diamond-cubic germanium (space group #227), O interstitial complexed with a substitutional Sb impurity (O_{i}–Sb_{Ge}), at the measured lattice, charge +1, C1 symmetry, atom: the defect's O, with 2 Ge as neighbours by r2SCAN => on-site force constant along the stiffest axis (all other atoms fixed) 37.5 eV/Å², on-site force constant along the intermediate principal axis (all other atoms fixed) 7.41 eV/Å², smallest eigenvalue of the on-site force-constant matrix with all other atoms held fixed 0.66 eV/Å²
boron nitride (space group #216), H interstitial complexed with a missing N atom (H_{i}–v_{N}), charge +1, nearly C3v symmetry, atom: the defect's H, with 1 B as neighbours by r2SCAN => on-site force constant along the stiffest axis (all other atoms fixed) 16.8 eV/Å², on-site force constant along the intermediate principal axis (all other atoms fixed) 4.25 eV/Å², smallest eigenvalue of the on-site force-constant matrix with all other atoms held fixed 3.90 eV/Å², harmonic zero-point energy difference (H minus D) 75 meV
monoclinic zirconia, Ge-on-Zr substitution complexed with a C-on-O substitution (Ge_{Zr}–C_{O}), charge +2, at a 3-fold site of O, C1 symmetry, atom: the defect's C, with 2 O and 1 Ge as neighbours by r2SCAN => on-site force constant along the stiffest axis (all other atoms fixed) 63.6 eV/Å², on-site force constant along the intermediate principal axis (all other atoms fixed) 56.1 eV/Å², smallest eigenvalue of the on-site force-constant matrix with all other atoms held fixed 11.9 eV/Å²
cubic Sc2O3 (space group Ia-3), Al on Sc's site next to N on O's site, charge 0, C1 symmetry, atom: the defect's Al, with 5 O and 1 N as neighbours by r2SCAN => on-site force constant along the stiffest axis (all other atoms fixed) 18.4 eV/Å², on-site force constant along the intermediate principal axis (all other atoms fixed) 11.9 eV/Å², smallest eigenvalue of the on-site force-constant matrix with all other atoms held fixed 9.49 eV/Å²